Simulation summary

| crystal | case | functional | remark | result |
|---|---|---|---|---|
| isolated neutral Y–In diatomic system | lowest electronic state found, the interaction energy over the bare nuclei's repulsion | scalar-relativistic r²SCAN | not checked against measurements | screening function χ at an internuclear separation of 1.3 Å 0.00321; screening function χ at an internuclear separation of 1.4 Å 0.00238; screening function χ at an internuclear separation of 1.5 Å 0.00176; screening function χ at an internuclear separation of 1.6 Å 0.00129; screening function χ at an internuclear separation of 1.8 Å 0.000678; screening function χ at an internuclear separation of 2 Å 0.000323 |
| isolated neutral Kr–Cs diatomic system | lowest electronic state found, the interaction energy over the bare nuclei's repulsion | scalar-relativistic r²SCAN | not checked against measurements | screening function χ at an internuclear separation of 0.7 Å 0.0243; screening function χ at an internuclear separation of 0.8 Å 0.0170; screening function χ at an internuclear separation of 0.9 Å 0.0123; screening function χ at an internuclear separation of 1 Å 0.00921; screening function χ at an internuclear separation of 1.1 Å 0.00707; screening function χ at an internuclear separation of 1.2 Å 0.00547 |
| isolated neutral Te–La diatomic system | lowest electronic state found, the interaction energy over the bare nuclei's repulsion | scalar-relativistic r²SCAN | not checked against measurements; r2SCAN's free La atom has a configuration that isn't the lowest in CCSD(T) | screening function χ at an internuclear separation of 1.2 Å 0.00430; screening function χ at an internuclear separation of 1.3 Å 0.00327; screening function χ at an internuclear separation of 1.4 Å 0.00247; screening function χ at an internuclear separation of 1.5 Å 0.00184; screening function χ at an internuclear separation of 1.6 Å 0.00136; screening function χ at an internuclear separation of 1.8 Å 0.000683 |
| isolated neutral N–Ag diatomic system | lowest electronic state found, the interaction energy over the bare nuclei's repulsion | scalar-relativistic r²SCAN | not checked against measurements | screening function χ at an internuclear separation of 0.45 Å 0.0870; screening function χ at an internuclear separation of 0.5 Å 0.0718; screening function χ at an internuclear separation of 0.6 Å 0.0473; screening function χ at an internuclear separation of 0.7 Å 0.0308; screening function χ at an internuclear separation of 0.8 Å 0.0203; screening function χ at an internuclear separation of 0.9 Å 0.0137 |